DFT results

Compound  Space group  Case  Method  Remark  Result  measured
Al₂In₂AsP₂Sb  Pm  -  PET-OMAD-S (machine-learned potential)  -  ΔEf -0.24 eV per atom  -
Ga₂NAs  P3m1  Ge_As (site 1 of 4), with 8.33% germanium  r²SCAN  -  near-Fermi-level density of states (DOS, window half-width ≈ 0.4 eV) 0.109 states/eV per atom  -
Sn₃GeO₈  Immm  -  GGA-PBEsol  -  calculated largest spacing between adjacent energy levels near the Fermi level 0.886 eV; calculated energy separation between the highest filled and lowest empty states 0.886 eV  -
InAlO3  Cm  -  GGA-PBEsol  -  mass per unit volume 5.675 g/cm³; avg. NN distance rNN 1.898 Å; a 12.04 Å; unit-cell parameter b 3.137 Å; c 5.915 Å; cell angle beta (conventional cell) 96.00 deg  -
Pb5S4Se  R-3m  -  GGA-PBE  doubtful  mh* (harmonic average over directions) 0.103 m0  -
NiPtSi₂(100) slab  Pmn2₁  t_film = 5.2 Å  DFT-LDA  -  near-Fermi-level density of states (DOS, window half-width ≈ 0.4 eV) 0.456 states/eV per atom  -
zinc-blende GaSb  F-43m  (110) surface, 11.0 Å film  GGA-PBE  -  avg. NN distance rNN 2.676 Å; separation of the film's two opposite outermost atomic planes 9.297 Å; shortest interatomic contact 2.657 Å  -
A-type yttrium oxide(112̄0) slab  P3̄m1  t_film = 5.5 Å  DFT-LDA  -  CBM depth below vacuum 1.92 eV  Y2O3 (Ia-3): electron affinity = 1.84 eV